Formula, System, Theory, Remark, Forward activation barrier from the adsorbed reactant [eV]
reaction Rh(EtCp)(chd)* → Rh(cyclo[C(CHCH3)CHCHCHCH])(chd)* + H* on Rh(211) precovered with 11.2 H per nm², "1.78 nm² cell, chd: 1,3-cyclohexadiene", RPBE//rev-vdW-DF2, "the reactant is unbound in this method, so this means little", 0.64